DFT results

At the r²SCAN level, the (110) surface plane of Sc-Ru-Al compound Sc₅RuAl₄ (P4/mmm, No. 123) (4.7 Å thin film) shows a surface energy of 1.50 J/m².